Simulation summary

Sn3Ge5Se8 [Cm] / LDA (remark: doubtful: it includes the strain energy of another functional's geometry) / enthalpy of mixing ΔH_mix from the Pnma end members SnSe and GeSe: 5.399 meV atom⁻¹